2H-AlN, B–Sc defect pair (B_Al–Sc_Al), charge 0, atom: Sc with 4 N at 2.03 to 2.08 Å, part of the defect
functional: DFT-r2SCAN
net Bader charge on Sc in the ground state: 1.85 e

NbB2 (niobium boride) (P6/mmm), Sc diffusing by the vacancy mechanism, on Nb's site, paired with a vacancy of Nb
functional: DFT-r2SCAN
Bader charge of Sc in the lowest-energy configuration: 1.53 e
magnetic moment of Sc in the lowest-energy state: 0 Bohr magnetons
ground-state relaxation volume: -3.6 Å3
minimum Sc-B distance in the ground state: 2.44 angstrom
minimum Sc-Nb distance in the ground state: 3.11 angstrom